DFT results

ordered In0.5Al0.5P in P-4m2, substitutional Gd impurity at the Al site (Gd_Al) / DD-RSH-CAM / shortest Gd–P separation, defect charge 0: 2.71 Å / displacement of Gd from the lattice site in charge state 0: 0.02 Å